According to r2SCAN+rVV10, rhodium (100) surface, bare before adsorption, with 20.9 × 10¹⁴ Cl atoms/cm² adsorbed (1.15 nm² slab cell) (remark: a rebuilt layer, which a real surface needn't reach; from a provisional projection; its electronic state is in doubt; r2SCAN+rVV10's magnetism here may be an artefact) has a ⟨ICOHP⟩ of intact Rh–Rh back bonds, before modification, surface Rh sites taking up 2 added Cl of -1.30 eV and a final-state average ICOHP of the unbroken back bonds to Rh of surface Rh atoms having 2 added Cl neighbours of -1.41 eV.